At the r2SCAN meta-GGA level, tetragonal Hf$_{5}$MoCo$_{4}$ (space group P4/mmm, No. 123) shows a stiffness matrix element C13 of 97.32 GPa, a stiffness matrix element C33 of 257.3 GPa, a stiffness matrix element C44 of 75.98 GPa, a max. atomic spin moment m$_{s}$ of 1.409 μB, a Poisson's ratio (Hill) of 0.286 and a longitudinal sound velocity v$_{l}$ (polycrystalline) of 4.545 km/s. According to r2SCAN meta-GGA, tetragonal Ta$_{2}$Mn$_{4}$GeSi (space group P4/mmm, No. 123) (remark: doubtful: it relaxed to a cell whose proportions differ from the given one's by over 8%) has a stiffness matrix element C13 of 4.41 GPa, a stiffness matrix element C33 of 314.6 GPa, a stiffness matrix element C44 of 69.70 GPa, a max. atomic spin moment m$_{s}$ of 2.627 μB, a Poisson's ratio (Hill) of 0.059 and a longitudinal sound velocity v$_{l}$ (polycrystalline) of 3.800 km/s. At the DFT (PBEsol) level, trigonal TlGeBiI$_{6}$ (space group P312, No. 149) shows a stiffness matrix element C13 of 11.37 GPa, a stiffness matrix element C33 of 15.27 GPa, a stiffness matrix element C44 of 6.62 GPa, a Poisson's ratio (Hill) of 0.349, a longitudinal sound velocity v$_{l}$ (polycrystalline) of 1.989 km/s and a transverse sound velocity v$_{t}$ of the polycrystalline aggregate of 0.958 km/s. According to DFT (PBEsol), tetragonal VAg$_{6}$In (space group P4/mmm, No. 123) (remark: not the ground state) has a stiffness matrix element C13 of 104.2 GPa, a stiffness matrix element C33 of 123.8 GPa, a stiffness matrix element C44 of 60.14 GPa, a max. atomic spin moment m$_{s}$ of 2.623 μB, a Poisson's ratio (Hill) of 0.371 and a longitudinal sound velocity v$_{l}$ (polycrystalline) of 3.939 km/s. According to DFT (PBEsol), NbPd2Au (space group R-3m) has a stiffness matrix element C13 of 127.5 GPa, a stiffness matrix element C33 of 320.7 GPa, a stiffness matrix element C44 of 54.00 GPa, a Poisson's ratio (Hill) of 0.375, a longitudinal sound velocity v$_{l}$ (polycrystalline) of 4.405 km/s and a transverse sound velocity v$_{t}$ of the polycrystalline aggregate of 1.968 km/s. According to r2SCAN meta-GGA, Mg3STe2 (space group P3m1) has a stiffness matrix element C13 of 29.47 GPa, a stiffness matrix element C33 of 70.06 GPa, a stiffness matrix element C44 of 12.82 GPa, a Poisson's ratio (Hill) of 0.343, a longitudinal sound velocity v$_{l}$ (polycrystalline) of 4.308 km/s and a transverse sound velocity v$_{t}$ of the polycrystalline aggregate of 2.108 km/s. At the r2SCAN meta-GGA level, tetragonal AgScSe$_{2}$ (space group P4$_{2}$/m, No. 84) shows a stiffness matrix element C13 of 2.36 GPa, a stiffness matrix element C33 of 49.65 GPa, a stiffness matrix element C44 of 0.39 GPa and a Poisson's ratio (Hill) of 0.360. According to r2SCAN meta-GGA, tetragonal Zr$_{3}$Pt$_{4}$P$_{4}$ (space group I-42m, No. 121) has a stiffness matrix element C13 of 107.9 GPa, a stiffness matrix element C33 of 164.0 GPa, a stiffness matrix element C44 of 52.36 GPa, a Poisson's ratio (Hill) of 0.356, a longitudinal sound velocity v$_{l}$ (polycrystalline) of 4.463 km/s and a transverse sound velocity v$_{t}$ of the polycrystalline aggregate of 2.111 km/s. According to DFT (PBEsol), trigonal CrVHfN$_{3}$ (space group P3m1, No. 156) has a stiffness matrix element C13 of 176.4 GPa, a stiffness matrix element C33 of 420.5 GPa, a stiffness matrix element C44 of 172.7 GPa, a max. atomic spin moment m$_{s}$ of 2.043 μB, a Poisson's ratio (Hill) of 0.256 and a longitudinal sound velocity v$_{l}$ (polycrystalline) of 7.165 km/s. According to DFT (PBEsol), trigonal NaLi$_{2}$AcP$_{2}$ (space group P-3m1, No. 164) has a stiffness matrix element C13 of 26.09 GPa, a stiffness matrix element C33 of 95.49 GPa, a stiffness matrix element C44 of 46.61 GPa, a median optical excitation energy of 3.495 eV, a Poisson's ratio (Hill) of 0.184 and a longitudinal sound velocity v$_{l}$ (polycrystalline) of 4.895 km/s. According to GAM, B6PAs3Sb2 (space group P3m1) has a stiffness matrix element C13 of 29.73 GPa, a stiffness matrix element C33 of 321.3 GPa, a stiffness matrix element C44 of 110.5 GPa, a Poisson's ratio (Hill) of 0.131, a Vickers hardness (empirical model) of 18.28 GPa and a longitudinal sound velocity v$_{l}$ (polycrystalline) of 7.334 km/s. According to DFT (PBEsol), Sn2TeO5 (space group P-421c) has a stiffness matrix element C13 of 9.28 GPa, a stiffness matrix element C33 of 48.79 GPa, a stiffness matrix element C44 of 15.07 GPa, a Poisson's ratio (Hill) of 0.202, a longitudinal sound velocity v$_{l}$ (polycrystalline) of 2.785 km/s and a transverse sound velocity v$_{t}$ of the polycrystalline aggregate of 1.703 km/s. According to DFT (PBEsol), tetragonal Cs$_{2}$GeCl$_{2}$At$_{2}$ (space group I4/mmm, No. 139) (keeping the Cs$_{2}$SnCl$_{2}$At$_{2}$ lattice) has a stiffness matrix element C13 of 1.56 GPa, a stiffness matrix element C33 of 11.86 GPa, a stiffness matrix element C44 of 1.97 GPa and a Poisson's ratio (Hill) of 0.255. According to r2SCAN meta-GGA, trigonal Ti$_{2}$Co$_{4}$Al$_{3}$ (space group P-3m1, No. 164) has a stiffness matrix element C13 of 73.29 GPa, a stiffness matrix element C33 of 355.7 GPa, a stiffness matrix element C44 of 76.46 GPa, a max. atomic spin moment m$_{s}$ of 1.288 μB, a Poisson's ratio (Hill) of 0.254 and a longitudinal sound velocity v$_{l}$ (polycrystalline) of 6.670 km/s. According to r2SCAN meta-GGA, VPd5Si (space group P4/mmm) has a stiffness matrix element C13 of 131.4 GPa, a stiffness matrix element C33 of 278.2 GPa, a stiffness matrix element C44 of 78.09 GPa, a max. atomic spin moment m$_{s}$ of 1.759 μB, a Poisson's ratio (Hill) of 0.316 and a longitudinal sound velocity v$_{l}$ (polycrystalline) of 5.399 km/s. According to HSE06 hybrid DFT, tetragonal FeIr$_{4}$Cd$_{3}$ (space group P4/mmm, No. 123) has a stiffness matrix element C13 of 168.9 GPa, a stiffness matrix element C33 of 235.0 GPa, a stiffness matrix element C44 of 115.3 GPa, a max. atomic spin moment m$_{s}$ of 3.758 μB, a Poisson's ratio (Hill) of 0.332 and a longitudinal sound velocity v$_{l}$ (polycrystalline) of 4.357 km/s.